rhombohedral Ga$_{2}$LuAlS$_{6}$ [R3, no. 146] was studied in r2SCAN (remark: doubtful: two programs disagree under PBEsol), where its average nearest-neighbor distance ⟨d$_{NN}$⟩ equals 2.376 angstrom.

orthorhombic K$_{2}$Li$_{4}$BiSb [Pmm2, no. 25] (-1.5% uniaxial strain along [001]) was studied in MACE-MPA-0 (machine-learned potential), where its lowest zone-center optical phonon frequency (negative if imaginary) equals 59.36 cm-1.

rhombohedral NiTe [R$\bar{3}$m, no. 166] was studied in r²SCAN-L, where its average DOS within approximately ±0.2 eV of the Fermi level equals 0.696 states/eV per atom and its mean Fermi velocity ⟨v$_{F}$⟩ equals 4.872 10⁵ m/s.

Within PBEsol, rhombohedral In$_{2}$Au$_{3}$As$_{5}$ [R3m, no. 160] (on the lattice of In2Au3Sb5) (remark: without LO-TO splitting) is found to have a top zone-centre optical mode of 157 cm-1.